beta-HgI$_{2}$O$_{6}$ by an optimally tuned hybrid (PBE-based, with a spin-orbit correction) → calculated optimally tuned hybrid-functional separation between the lowest direct gap and the fundamental gap 0.08 eV
OSc$_{3}$Zn in #221 by DFT (PBEsol) → density 4.48 g cm⁻³, energy above the convex hull of competing phases -71 meV/atom, D(E$_{F}$) 0.41 per eV per atom
ScAsS in P4/nmm, (101) surface by DFT (r2SCAN) → work function Φ 5.20 eV
rhombohedral AlF$_{3}$ by Slack's formula on r²SCAN's elastic constants → lattice thermal conductivity at 300 K from the Slack model 68.4 W/(m·K) [experiment: AlF3 (phase not stated): thermal conductivity 0.31 W/(m K) (cross-plane, 0.194-0.544 um film on sapphire)]
Al$_{2}$GaSc in #123 by DFT (r2SCAN) → density 4.16 g cm⁻³, energy above the convex hull of competing phases 0 meV/atom, energy of cohesion 4.01 eV/atom, D(E$_{F}$) 0.30 per eV per atom
CN$_{4}$V$_{5}$ in #187 by DFT (r2SCAN) → cell volume per atom 8.6 Å³ per atom
Mn$_{2}$NaO$_{12}$Pb$_{2}$V$_{3}$ in #122 by r²SCAN+U → B$_{0}$ 94 GPa
ordered Ga$_{0.5}$Al$_{0.5}$SiAs in #156 by r²SCAN+rVV10 → magnetic moment 0.00 μ_B/atom
N$_{4}$OsTc$_{7}$ in #164 by DFT (r2SCAN) → density 11.60 g cm⁻³, energy above the convex hull of competing phases 38 meV/atom, energy of cohesion 6.07 eV/atom, D(E$_{F}$) 0.50 per eV per atom
Pd3SnO8 in P2/m by DFT (r2SCAN) → cell volume per atom 11.7 Å³ per atom
B$_{4}$CoGd$_{2}$Os in #11 by DFT (r2SCAN) → density 10.27 g cm⁻³, energy above the convex hull of competing phases 55 meV/atom, energy of cohesion 6.20 eV/atom, D(E$_{F}$) 0.29 per eV per atom
CdN$_{4}$WZn$_{2}$ in #31 by DFT (r2SCAN) → formation energy from the elements -0.32 eV/atom